Calculated properties

With HSE06 on r2SCAN geometries, we obtain for a Zn atom (bonded to 5 O; 2.63 Å from the defect) at interstitial H (charge -1; as H on metal; nearest metals In at 1.8 Å, Ga at 1.9 Å, In at 2.5 Å, Zn at 2.6 Å and In at 3.2 Å) in a-In–Ga–Zn–O with cation ratio In:Ga:Zn = 2:3:1 (remark: such values missed their lab check; a learned potential made the glass; usually not the lowest form at this charge) a nuclear quadrupole coupling constant C_Q of ⁶⁷Zn of -5.6 MHz.
With r2SCAN+rVV10, we obtain for a surface O atom (bonded to H and Zn; accepting an H bond from N, accepting an H bond from O; 0.6 Å above the adsorbate-free surface's top heavy atom; one of 2 alike) beside intact adsorbed NH3 on hydroxyl-terminated wurtzite ZnO(0001) with bridging OH at a surface density of 5.6 nm⁻² (θ = 0.92 nm⁻²) (remark: the slab has an unscreened polarization field; a bond of the surface opens) an internuclear distance of the oxygen-hydrogen bond of 0.96 Å, an internuclear distance of the oxygen-zinc bond of 1.93 Å, an acceptor···H separation in the H bond accepted from O–H of 1.98 Å and an acceptor···H separation in the H bond accepted from N–H of 1.85 Å.
Calculations on 3C-SiC (F-43m) with Cd on 6.25% of the Si sites (3.0×10²¹ cm⁻³) (periodic array of neutral dopants, at the undoped r2SCAN lattice, no spin-orbit coupling) with TASK on r2SCAN geometries (remark: not checked against measurements; its carriers are neither clearly free nor bound) yield a M_tot per dopant of 2 μ_B, a local magnetic moment of Cd of 0.20 μ_B and a spin moment on the atoms adjacent to Cd of 0.75 μ_B.
Calculations on an Au substitutional on Hf (Au_Hf) in monoclinic HfO2 (charge state -3, off-site Au (interstitial–vacancy-like), free-carrier scattering neglected, defect concentration 1×10²⁰ cm⁻³, directionally averaged) with r2SCAN + T-matrix and Boltzmann transport (remark: this method missed its lab check on dopants that give free carriers; the defect's scattering is probably a little low; the host's anharmonic force constants fit less well than usual) yield a suppression of the phonon thermal conductivity at 300 K of 38 % and a thermal resistivity increment ΔW (300 K) of 47 m K/kW.
Calculations on one Kr atom in amorphous GeSe2 (at one cell's bottleneck, in a ring of 10 Ge and 10 Se atoms, centred 2.55 Å from the nearest atom of the undisturbed glass, closest contact Kr to Se 3.10 Å) with PBE0-D3(BJ) on r2SCAN+rVV10 geometries (remark: not checked against measurements; a learned potential made the glass) yield an overall permeation barrier along the optimal minimum-energy path (MEP) through the glass, referenced to the isolated gas species of 0.62 eV and a diffusion activation energy E_D (maximum along the most favourable pathway through the glass, measured from the most stable site) of 0.84 eV.
With ωB97M-V//ωB97X-D3(BJ), we obtain for the gas-phase dissociation Mg(EtCp)(OH)⁻ → Mg(EtCp) + OH⁻ (remark: not checked against measurements; the ion is at best metastable) a reaction energy for dissociation at 0 K of 3.02 eV.
With HSE06, we obtain for As_Si in the vicinity of the SiO2/Si3N4 heterointerface (interface 2, depth 1.1 Å into a-SiO2, CN(N) = 1, CN(O) = 3) (remark: one site in one model; shallow levels aren't counted) a stable charge state at the VBM of amorphous Si3N4 of 1 e and a charge state of lowest formation energy at the conduction band minimum of amorphous Si3N4 of -1 e.
With CCSD(T)//ωB97X-D3(BJ), we obtain for the gas-phase dissociative ionization e⁻ + AgCl(PMe3) → Ag(PMe3) + Cl⁺ + 2 e⁻ (remark: not checked against measurements) a thermodynamic energy threshold E_thr at 0 K of 17.44 eV.
With r2SCAN, we obtain for Ba on Hf's site in HfSiO4 (space group I41/amd) (remark: this charge state isn't settled) a distance between Ba and its nearest neighbor O in the -1 charge state of 2.34 Å, a distance of the Ba atom from the lattice site, charge -1 of 0.04 Å, a distance between Ba and its nearest neighbor O in the -2 charge state of 2.38 Å and a distance of the Ba atom from the lattice site, charge -2 of 0.01 Å.
Calculations on a Ni substitutional on Al (Ni_Al) in AlN (charge -2, spin 1/2, about Cs symmetry, nucleus: Al with 4 N at 1.82 to 1.93 Å, 3.05 Å from the atom with the most spin) with r2SCAN on HSE06 geometries yield a ²⁷Al nuclear quadrupole coupling constant (NQCC) of -7.27 MHz and a spin density integrated over the atom's Voronoi cell of 0.001 electrons.
Calculations on Y- and Nb-codoped o-HfO2 (Pca2₁), Y at 6.25% and Nb at 6.25% of the cation sublattice ((001) film, +2% biaxial strain, Hf28Y2Nb2O64 SQS cell, homogeneous polarization switching with polar and spacer layers interchanged) with LDA (remark: not checked against measurements) yield an energy barrier to polarisation reversal, ΔE_b of 22.4 meV per formula unit, a ΔE(reversed − initial), same dopant site occupancy of -1.5 meV per formula unit and a spontaneous polarization P_s (half the switched charge along c) of 50.2 μC/cm².
Calculations on the reaction NiCl2(PMe3)* → NiCl2(PMe3)(g) at the added Ni atom (originally bonded to 3 Ni) on Ni(111) with an adatom (1.30 nm² cell) with r2SCAN+rVV10 (remark: not checked against measurements; a state may be metastable; a structure isn't fully relaxed; another spin state is close in energy) yield an energy change on desorption of the etch product of 3.55 eV.